Simulation summary

Within r²SCAN+rVV10, the reaction Hf-O + H2 → Hf-H + H-O of one molecule with one Hf-O bond in amorphous phase of HfAl2O5 (at one 1.93 Å bond picked for a low transition state, with the attacked Hf bonded to 7 O, and the leaving O to 2 Hf at an angle of 150° to the bond, in the product) (remark: a learned potential made the glass; the attacked bond doesn't fully break) is found to have a Bader charge on Hf at the site of attack of 2.52 e, a net atomic charge of the leaving O from Bader analysis of -1.34 e, a q_Bader(attacking H of the molecule) of -0.51 e and a net atomic charge of the transferred H from Bader analysis of 0.66 e.